RbRhSe2 [R-3m]
functional: r2SCAN+rVV10
formation energy per atom: -0.8 eV/atom

Ta$_{2}$SiCS$_{4}$ [P$\bar{3}$m1, trigonal]
functional: r2SCAN+rVV10
formation energy per atom: -0.9 eV/atom